Calculated properties

Q: What does DFT (r2SCAN) give for YVS$_{3}$ in Pnma?
A: The magnetic moment at the V site is 1.74 μB.

Task: estimate the DFT (r2SCAN) result for Mn3Fe9Co in P1.
Answer: magnetic moment at the Co site 2.00 μB

Task: estimate the r2SCAN+U result for NaLiMoF6 in C2/c.
Answer: magnetic moment at the Mo site 1.09 μB

Q: What does r2SCAN+U give for RbCa$_{2}$PuCl$_{8}$ in P2/m?
A: The magnetic moment at the Pu site is 4.72 μB.

Q: What does DFT (r2SCAN) give for Co$_{10}$GaB$_{3}$ in Fm$\bar{3}$m?
A: The magnetic moment at the Ga site is -0.04 μB and the magnetic moment at the B site is -0.10 μB.

Q: What does r2SCAN+U+rVV10 give for Rb2KTiCl6 in Immm?
A: The magnetic moment at the Ti site is 0.83 μB.

Q: What does DFT (r2SCAN) give for Sc$_{12}$In$_{3}$Sn in P4/mmm?
A: The magnetic moment at the Sn site is -0.08 μB.

Task: estimate the r2SCAN+U result for TlV$_{2}$WO$_{8}$ in C2/m.
Answer: magnetic moment at the V site 0.18 μB and magnetic moment at the W site 0.34 μB